With r2SCAN+rVV10, we obtain for triclinic C6H8O4 (space group P-1) a bulk modulus of 16 GPa.

With r²SCAN, we obtain for orthorhombic ErSi (space group Pnma) a shear modulus of 74.7 GPa, a Young's modulus of 179 GPa, a Poisson ratio of 0.20, a density of 7.80 g/cm³, a hydrostatic bulk modulus of 99.7 GPa and a universal anisotropy index of 0.21. Experimentally, it has a density of 7.874 g/cm³ (FeB type, X-ray).

Calculations on monoclinic PdNi3TiZr2As4 (space group Pm) with r²SCAN yield a plasma frequency of 0.90 eV, a rms Fermi velocity of 2.09 ×10⁵ m/s, a resistivity times mean free path of 135 ×10⁻¹⁶ Ω m², a lowest plasma frequency of 0.65 eV, a highest plasma frequency of 1.12 eV and a resistivity times mean free path along best axis of 89.4 ×10⁻¹⁶ Ω m².

With r²SCAN, we obtain for hexagonal Cu2Pd3Ca (space group P6/mmm) a colour CIELAB (L*) of 82, a colour CIELAB (a*) of 1, a colour CIELAB (b*) of 2 and a colour CIELAB (C*) of 3.